When an ordered monolayer of the thiol C12H23F3S (R-SH → RS* + ½ H2, R = 12,12,12-trifluorododecyl) on clean Rh(111) (4.02 molecules/nm², 1 per cell) is calculated with optB88-vdW on rev-vdW-DF2 geometries (remark: not checked against measurements; noisy by about 0.05 eV), the work function of the unfunctionalized surface is 5.46 eV.
When an ordered monolayer of the thiol C11H25NS (R-SH → RS* + ½ H2, R = 11-aminoundecyl) on clean Ag(111) (5.56 molecules/nm², 2 per cell) is calculated with BEEF-vdW on rev-vdW-DF2 geometries (remark: not checked against measurements), the work function of the unfunctionalized surface is 4.65 eV.
We ran optB88-vdW on rev-vdW-DF2 geometries on an ordered monolayer of the thiol C7H8S (R-SH → RS* + ½ H2, R = benzyl) on clean Cu(100) (3.94 molecules/nm², 2 per cell) (remark: not checked against measurements; noisy by about 0.05 eV) and found that its work function of the unfunctionalized surface is 4.83 eV.
We ran optB88-vdW on rev-vdW-DF2 geometries on an ordered monolayer of the amine C4H11N (R-NH2 → RNH2*, R = butyl) on clean Pt(111) (5 molecules/nm², 1 per cell) (remark: not checked against measurements; noisy by about 0.05 eV) and found that its work function of the unfunctionalized surface is 5.99 eV.
When an ordered monolayer of the sulfonic acid C4H10O3S (R-SO3H → RSO3* + ½ H2, R = butyl) on bare Al(111) (4.15 molecules per nm², 2 per cell) is calculated with r2SCAN+rVV10 on rev-vdW-DF2 geometries (remark: not checked against measurements), the work function of the unfunctionalized surface is 4.15 eV.